{"formula": "CaIn2Se4", "sg": "I422", "xc": "r²SCAN+rVV10", "energy offset between the first and second valence bands [eV]": 0.11}
{"formula": "TiTc4Al", "sg": "Cmmm", "xc": "r²SCAN", "plasma energy [eV]": 3.32, "square root of the mean-square Fermi velocity [×10⁵ m/s]": 3.99, "ρλ [×10⁻¹⁶ Ω m²]": 18.9, "ωp,min [eV]": 3.24, "largest principal value of ωp [eV]": 3.43, "product of bulk resistivity and mean free path (ρ0λ) along the optimal axis [×10⁻¹⁶ Ω m²]": 17.6}